Simulation summary

Formula	Case	Functional	Remark	Result
reduced-density amorphous InGaZnO₄ (ρ = 5.53 g cm⁻³)	Zn atom (bonded to 4 O at 1.91 to 2.06 Å), defect-free, quenched sample 4	HSE06 on r2SCAN geometries	such values missed their lab check; a learned potential made the glass	quadrupole coupling C_Q of ⁶⁷Zn -9.7 MHz
amorphous gallium zinc oxide with an atomic Ga:Zn ratio of 2:1	Zn atom (bonded to 5 O; 3.73 Å from the defect) at an O vacancy holding one H (charge -1; as H on metal; the missing O was bonded to 2 Ga and 1 Zn; nearest metals Ga at 1.3 Å, Ga at 2.0 Å, Zn at 2.1 Å, Ga at 3.1 Å and Ga at 3.3 Å)	HSE06 on r2SCAN geometries	such values missed their lab check; a learned potential made the glass; metals trap two of the electrons, and in HSE06 such forms are almost never as stable as charge +1	quadrupole coupling C_Q of ⁶⁷Zn 25.8 MHz
amorphous indium gallium zinc oxide with an atomic ratio of In:Ga:Zn = 1:1:4	Zn atom (bonded to 4 O; 2.65 Å from the defect) at interstitial H (charge +1; as a hydroxyl; nearest metals In at 2.5 Å, Zn at 2.5 Å, Zn at 2.5 Å, Zn at 2.7 Å and In at 2.8 Å)	DFT (r2SCAN)	such values missed their lab check; a learned potential made the glass; includes a lasting rearrangement of the glass	quadrupole coupling C_Q of ⁶⁷Zn 22.3 MHz; field-gradient asymmetry η 0.69
amorphous In-Zn oxide (In:Zn = 1:3)	Zn atom (bonded to 4 O at 1.89 to 2.04 Å), defect-free, quenched sample 2	LAK on r2SCAN geometries	such values missed their lab check; a learned potential made the glass	quadrupole coupling C_Q of ⁶⁷Zn -22.9 MHz
amorphous indium gallium zinc oxide with an atomic ratio of In:Ga:Zn = 5:1:6	Zn atom (bonded to 4 O; 3.18 Å from the defect) at interstitial H (charge -1; as a hydroxyl; nearest metals In at 2.5 Å, In at 2.6 Å, Zn at 2.6 Å, Zn at 2.7 Å and In at 2.9 Å)	LAK on r2SCAN geometries	such values missed their lab check; a learned potential made the glass; it may ionize in a larger cell; metals trap two of the electrons, and in HSE06 such forms are almost never as stable as charge +1; includes a lasting rearrangement of the glass; the sign means little, as η is near 1	quadrupole coupling C_Q of ⁶⁷Zn -27.6 MHz
amorphous indium gallium zinc oxide with an atomic ratio of In:Ga:Zn = 1:1:2	Zn atom (bonded to 4 O; 3.18 Å from the defect) at an O vacancy (charge +2; the missing O was bonded to 2 In and 2 Zn; nearest metals Zn at 1.7 Å, In at 2.6 Å, Ga at 3.0 Å, Zn at 3.1 Å and Zn at 3.2 Å)	LAK on r2SCAN geometries	such values missed their lab check; a learned potential made the glass; includes a lasting rearrangement of the glass	quadrupole coupling C_Q of ⁶⁷Zn -28.8 MHz
amorphous indium gallium zinc oxide with an atomic ratio of In:Ga:Zn = 1:3:6	Zn atom (bonded to 4 O; to 5 O without the defect; 3.12 Å from the defect) at an O vacancy holding one H (charge -1; as H on metal; the missing O was bonded to 1 In, 1 Ga and 1 Zn; nearest metals Ga at 2.1 Å, Zn at 2.3 Å, Zn at 3.1 Å, In at 3.4 Å and Zn at 3.5 Å)	HSE06 on r2SCAN geometries	such values missed their lab check; a learned potential made the glass; it may ionize in a larger cell; metals trap two of the electrons, and in HSE06 such forms are almost never as stable as charge +1	quadrupole coupling C_Q of ⁶⁷Zn 18.8 MHz